Computed values

Crystal	Space group	Theory	Calculated band gap [eV]
Bi2Zn2Sr	C2/m, no. 12	HSE06	0.00